First-principles data

| Formula | System | Method | Remark | Result |
|---|---|---|---|---|
| Mo(110), with half a layer of O in threefold hollows (2×1) | C atom (bonded to 2 H and 2 C; C-C 1.52 Å; one of 3 alike) of intact adsorbed HexSH, coverage 0.89 per nm² | r2SCAN ΔSCF on r2SCAN+rVV10 geometries | its lab check passed, but had no case like this; at best metastable, as a reacted form is lower; the hole is probably overscreened in this small cell | C 1s core-electron binding energy (CEBE) from E$_F$ on a scale anchored to one measured line 284.58 eV |
| α-cristobalite SiO2(101) with 4.9 single silanols per nm² | C atom (in C4H10AlO4; bonded to 2 H, O and Al) of the adsorbed product of the step O-AlMe(OiPr)* + O3 → O-Al(OiPr)(CH2-OOOH)* (earlier: AlMe2(OiPr) monomer binds at O-H and loses Me as CH4), coverage 0.61 per nm² | HSE06 ΔSCF on r2SCAN+rVV10 geometries | its lab check passed, but had no case like this; the product may have lower forms | carbon 1s ionisation energy referred to the adsorbate-free surface's vacuum level after calibration against a single measured line 291.13 eV |
| bare TiN(100) | C atom (bonded to 2 H, C and Ga, and to Ti of the surface; one of 2 alike) of intact adsorbed GaEt3, coverage 0.86 per nm² | RPBE ΔSCF on r2SCAN+rVV10 geometries | its lab check passed, but had no case like this; the hole is probably overscreened in this small cell | C 1s core-electron binding energy (CEBE) from E$_F$ on a scale anchored to one measured line 284.64 eV |
| Ru(0001)-(2×2) with 0.25 ML of O in hcp sites | C atom (bonded to 3 H and N; C-N 1.41 Å; one of 2 alike) of intact adsorbed SiMe2(NMe2)2, adsorption density 0.99 nm⁻² | RPBE ΔSCF on r2SCAN+rVV10 geometries | its lab check passed, but had no case like this | C 1s core-electron binding energy (CEBE) from E$_F$ on a scale anchored to one measured line 285.16 eV |
| OH-terminated amorphous HfO$_2$ (6.7 OH nm⁻²) | C atom (bonded to 3 H and C; one of 2 alike) of intact adsorbed acetylacetone (enol), adsorption density 0.84 nm⁻² | HSE06 ΔSCF on r2SCAN+rVV10 geometries | its lab check passed, but had no case like this; one small patch, and a learned potential made the glass | carbon 1s ionisation energy referred to the adsorbate-free surface's vacuum level after calibration against a single measured line 290.03 eV |
| bare Ir(111) | C atom (in CO; bonded to O, and to Ir of the surface; one of 2 alike) of reacted Mo(CO)6 (split into C4MoO4 (on Ir) and 2 × CO (on Ir)), coverage 0.98 per nm² | RPBE ΔSCF on r2SCAN+rVV10 geometries | its lab check passed, but had no case like this; other products may be lower | C 1s core-electron binding energy (CEBE) from E$_F$ on a scale anchored to one measured line 285.93 eV |
| bare (100)-oriented silicon surface with asymmetric dimers in a primitive (2×2) pattern | C atom (bonded to H and 2 C; one of 2 alike) of intact adsorbed benzotriazole, adsorption density 0.85 nm⁻² | PBEsol ΔSCF on r2SCAN+rVV10 geometries | its lab check passed, but had no case like this; less sure, as electrons probably drifted into a level that the hole pulls down | carbon 1s ionisation energy referred to the adsorbate-free surface's vacuum level after calibration against a single measured line 290.13 eV |
| gaseous cyclopentadiene (CpH) | C atom (bonded to H and 2 C; C-C 1.35 to 1.46 Å; one of 2 alike), molecule in vacuo | r2SCAN ΔSCF on r2SCAN+rVV10 geometries | - | C 1s core-electron binding energy (CEBE) relative to vacuum after calibration to a single measured line 290.32 eV; C 1s binding energy shift relative to C bonded to 4 H in gas-phase CH$_4$ -0.52 eV; C 1s CLS in the initial-state approximation, relative to C bonded to 4 H in an isolated CH$_4$ molecule 0.52 eV; C 1s core-level shift minus its initial-state part, relative to C bonded to 4 H in gas-phase CH$_4$ -1.04 eV |
| bare Cu(111) | C atom (in C2H6ClSi; bonded to 3 H and Si; one of 2 alike) of reacted SiMe2Cl2 (split into C2H6ClSi (on Cu) and Cl (on Cu)), coverage 1.14 per nm² | RPBE ΔSCF on r2SCAN+rVV10 geometries | its lab check passed, but had no case like this; other products may be lower | C 1s core-electron binding energy (CEBE) from E$_F$ on a scale anchored to one measured line 283.73 eV |
| hydroxylated α-Al$_2$O$_3$ (0001) facet with bridge-bonded OH at a surface concentration of 15.3/nm² | C atom (bonded to 2 F, and to O of the surface) of intact adsorbed CF2, adsorption density 0.73 nm⁻² | PBEsol ΔSCF on r2SCAN+rVV10 geometries | its lab check passed, but had no case like this | carbon 1s ionisation energy referred to the adsorbate-free surface's vacuum level after calibration against a single measured line 293.08 eV |
| gaseous (tert-butylimido)tris(diethylamido)tantalum (Ta(NtBu)(NEt2)3) | C atom (bonded to 2 H, N and C; one of 6 alike), molecule in vacuo | r2SCAN ΔSCF on r2SCAN+rVV10 geometries | its lab check passed, but lacked some of these elements | C 1s core-electron binding energy (CEBE) relative to vacuum after calibration to a single measured line 290.69 eV; C 1s binding energy shift relative to C bonded to 4 H in gas-phase CH$_4$ -0.15 eV; C 1s CLS in the initial-state approximation, relative to C bonded to 4 H in an isolated CH$_4$ molecule 1.08 eV; C 1s core-level shift minus its initial-state part, relative to C bonded to 4 H in gas-phase CH$_4$ -1.23 eV |